First-principles data

According to DFT (r2SCAN), monoclinic RbLaCdO3 in P21/m has a formation energy from the elements of -2.22 eV atom⁻¹. At the DFT (r2SCAN) level, orthorhombic LaBiRu2O7 in Imma shows a formation energy from the elements of -1.80 eV atom⁻¹. At the DFT (r2SCAN) level, rhombohedral W7Mn in R-3m shows a formation energy from the elements of 0.08 eV atom⁻¹. According to r2SCAN+U, Fe6O5F7 in P1 has a formation energy from the elements of -2.15 eV atom⁻¹. According to DFT (r2SCAN), monoclinic Ba6Ca2Ru3TaO18 in Cm has a formation energy from the elements of -2.61 eV atom⁻¹. According to DFT (r2SCAN), monoclinic YBeF5 in C2/c has a formation energy from the elements of -3.99 eV atom⁻¹. At the DFT (r2SCAN) level, schoenite (K2Mg(SO4)2·6H2O) shows a formation energy from the elements of -1.50 eV atom⁻¹. In the lab, it shows a formation enthalpy of -4538 kJ/mol for K2Mg(SO4)2(H2O)6, or -1.517 eV/atom (monoclinic). At the r2SCAN+rVV10 level, monoclinic Ca5SnCl12 in C2/m shows a formation energy from the elements of -2.50 eV atom⁻¹. At the DFT (r2SCAN) level, orthorhombic SrTa2F11 in Ibam shows a formation energy from the elements of -3.59 eV atom⁻¹. According to r2SCAN+rVV10, monoclinic CaErAgTe3 in P21/m has a formation energy from the elements of -1.34 eV atom⁻¹. According to DFT (r2SCAN), hexagonal YPt3Zn2 in P6/mmm has a formation energy from the elements of -0.86 eV atom⁻¹. At the r2SCAN+rVV10 level, bayerite (aluminum hydroxide) shows a formation energy from the elements of -1.91 eV atom⁻¹. When Al2O3(H2O)3 (gibbsite, P21/c) is measured, the formation enthalpy is -2586.7 kJ/mol (298 K). At the DFT (r2SCAN) level, hexagonal Hf4AlC2Se in P-6m2 shows a formation energy from the elements of -1.03 eV atom⁻¹. At the DFT (r2SCAN) level, tetragonal Sr2Ir3InGa4 in P-4m2 shows a formation energy from the elements of -0.53 eV atom⁻¹. According to DFT (r2SCAN), monoclinic Ti4Ta3 in P21/m has a formation energy from the elements of 0.07 eV atom⁻¹. At the DFT (r2SCAN) level, tetragonal ZrTi2ZnN in P4/mmm shows a formation energy from the elements of -0.95 eV atom⁻¹.